DFT results

Within r²SCAN+rVV10, Ga2NiSb3 in Pm, No. 6 is found to have a net magnetic moment of 0.00 μB per atom. Within r2SCAN meta-GGA, FeV2Ti5C8 in I4/mmm, No. 139 is found to have a net magnetic moment of 0.00 μB per atom. SnSF2 in P4/nmm, No. 129 was studied in r²SCAN+rVV10, where its net magnetic moment equals 0.00 μB per atom. Within DFT (PBEsol), Zr2VAl3 in P63/mmc is found to have a net magnetic moment of 0.29 μB per atom. Within r²SCAN+U+rVV10, SnZrNiO6 in P2_1/c, No. 14 (remark: the magnetic order is undecided) is found to have a net magnetic moment of 0.11 μB per atom. Sb8Se3S9 in P-1, No. 2 was studied in r²SCAN+rVV10, where its net magnetic moment equals 0.00 μB per atom. MnYLaBaO6 in P2_1, No. 4 was studied in r²SCAN+U, where its net magnetic moment equals 0.00 μB per atom. Within r2SCAN meta-GGA, Zn2BaS3 in P4_2/mnm, No. 136 is found to have a net magnetic moment of 0.00 μB per atom. Within r²SCAN+rVV10, α-AgVO3 in C2/c is found to have a net magnetic moment of 0.00 μB per atom. GaSr3O2 in Pnma, No. 62 was studied in r2SCAN meta-GGA, where its net magnetic moment equals 0.00 μB per atom. Within r2SCAN meta-GGA, MnBaO3 in P-6m2, No. 187 is found to have a net magnetic moment of 0.00 μB per atom. Co6Ni4Pd3Cu11 in P4mm was studied in r2SCAN meta-GGA (remark: the magnetic order is undecided), where its net magnetic moment equals 0.56 μB per atom. Within r²SCAN+U, Ni5HgO6 in R-3m, No. 166 is found to have a net magnetic moment of 0.00 μB per atom. Within r2SCAN meta-GGA, TaMnSi2 in Cmmm is found to have a net magnetic moment of 0.00 μB per atom. Within r2SCAN meta-GGA, NbLi3O3 in P6_3/mmc, No. 194 is found to have a net magnetic moment of 0.00 μB per atom. Within r²SCAN+rVV10, MnS2 in Fd-3m, No. 227 (remark: the magnetic order is undecided) is found to have a net magnetic moment of 1.00 μB per atom. Pb2Ra5Po2Te2 in R-3m, No. 166 was studied in r2SCAN meta-GGA, where its net magnetic moment equals 0.00 μB per atom. Heusler AlMnPd2 in Fm-3m, No. 225 was studied in r2SCAN meta-GGA (remark: the magnetic order is undecided), where its net magnetic moment equals 1.09 μB per atom. Within r²SCAN+rVV10, LiAt in Fm-3m, No. 225 is found to have a net magnetic moment of 0.00 μB per atom. Pb2CdMg3 in P-4m2, No. 115 was studied in r2SCAN meta-GGA, where its net magnetic moment equals 0.00 μB per atom. RuCaO4 in I4_1/amd, No. 141 was studied in r2SCAN meta-GGA, where its net magnetic moment equals 0.00 μB per atom. Within r2SCAN meta-GGA, W4CaNa3N8 in R3m, No. 160 (remark: the magnetic order is undecided) is found to have a net magnetic moment of 0.06 μB per atom. Within r²SCAN+rVV10, beta-PbO in Pbcm is found to have a net magnetic moment of 0.00 μB per atom. Within r2SCAN meta-GGA, GdIBr in R3m (remark: the magnetic order is undecided) is found to have a net magnetic moment of 2.67 μB per atom.